We ran r2SCAN on IrOSbY (P4/nmm) and found that its Y-site Vzz is 8.95 ×10²¹ V/m², its EFG asymmetry (Y) is 0.00, its Sb-site Vzz is -12.4 ×10²¹ V/m², its EFG asymmetry (Sb) is 0.00, its magnitude of CQ(Sb) is 163 MHz and its highest nuclear quadrupole resonance frequency of antimony is 48.8 MHz. We ran r2SCAN on FeGaMn (I4mm) and found that its real relative permittivity (n² − k²) at 633 nm is 1.8 and its imaginary relative permittivity (2nk) at 633 nm is 15. We ran r2SCAN on La8InGa2 (Immm) and found that its average atomic basin volume of lanthanum from Bader analysis is 30.0 Å³, its average atomic basin volume of indium from Bader analysis is 39.6 Å³ and its average atomic basin volume of gallium from Bader analysis is 32.5 Å³. When Ca4Ag3Au2 (P-3m1) is calculated with r2SCAN, the 4d orbital population per Ag atom (occupied states) is 9.9, the barycentre of the filled part of the Ag 4d band referenced to the Fermi energy is -4.92 eV, the 5d orbital population per Au atom (occupied states) is 9.8 and the barycentre of the filled part of the Au 5d band referenced to the Fermi energy is -4.85 eV. When C6H18Cl4P2Si (P21/c) is calculated with r²SCAN+rVV10, the elastic shear modulus is 6.3 GPa, the elastic modulus (E) is 16.2 GPa, the ν is 0.28, the density ρ is 1.59 g/cc, the B is 11.9 GPa and the universal anisotropic index is 0.37. When AgBaMg4Zn2 (R-3m) is calculated with r2SCAN, the average atomic basin volume of barium from Bader analysis is 34.4 Å³, the average atomic basin volume of magnesium from Bader analysis is 11.5 Å³, the average atomic basin volume of silver from Bader analysis is 36.6 Å³ and the average atomic basin volume of zinc from Bader analysis is 38.6 Å³. We ran HSE06 on Li2NpS6Sc2 (C2/m) and found that its calculated minimum direct band gap is 2.88 eV. When Al4Au4Ca3 (Immm) is calculated with r2SCAN, the reflectance (λ = 450 nm) is 46 %, the reflectance (λ = 550 nm) is 52 %, the reflectance (λ = 633 nm) is 58 % and the reflectance (λ = 650 nm) is 59 %. We ran r2SCAN on Al2O3 (C2/m) and found that its bulk modulus divided by modulus of rigidity is 1.79, its longitudinal wave speed cL is 10.1 km s⁻¹, its transverse elastic wave velocity vt is 5.72 km s⁻¹, its average sound velocity is 6.36 km s⁻¹, its θD is 903 K and its κph,min is 2.7 W m-1 K-1. When Al2O3 (R-3c) is measured, the longitudinal speed of sound is 10700 m/s (ceramic, 293 K, 99.8% Al2O3, 0.2% MgO, 96% dense) and the transverse speed of sound is 6.4 km/s (ceramic, 298 K, density 3.90 g/cm3). When Al2O3 (phase not stated) is measured, the Debye temperature is 1040 K (single crystal). We ran r2SCAN on AgY6Zn5 (Cmmm) and found that its PDOS(EF) of yttrium 4d orbitals per eV per atom of Y is 1.19, its PDOS(EF) of silver 4d orbitals per eV per atom of Ag is 0.074 and its PDOS(EF) of zinc 3d orbitals per eV per atom of Zn is 0.018. We ran r2SCAN on In5MgNi6 (Immm) and found that its PDOS(EF) of nickel 3d orbitals per eV per atom of Ni is 0.55, its PDOS(EF) of indium 5s orbitals per eV per atom of In is 0.051 and its PDOS(EF) of indium 5p orbitals per eV per atom of In is 0.27. When Sc2AuSe (R-3m) is calculated with r2SCAN, the CIELAB lightness L* is 73, the a* is 2, the b* (CIELAB color) is 13 and the C*ab is 13. When CaNiZn (C2/m) is calculated with r2SCAN, the average atomic basin volume of calcium from Bader analysis is 14.8 Å³, the average atomic basin volume of nickel from Bader analysis is 20.1 Å³ and the average atomic basin volume of zinc from Bader analysis is 23.2 Å³. When B20Nb4Ta11 (Immm) is calculated with r2SCAN, the average atomic basin volume of tantalum from Bader analysis is 12.7 Å³, the average atomic basin volume of niobium from Bader analysis is 11.3 Å³ and the average atomic basin volume of boron from Bader analysis is 8.9 Å³. We ran r²SCAN+rVV10 on Ag2CdSnTe4 (I-42m) and found that its bulk modulus B is 44 GPa. When Y3RuZn (Fmmm) is calculated with r2SCAN, the electronic DOS at the Fermi energy is 0.75 per eV per atom.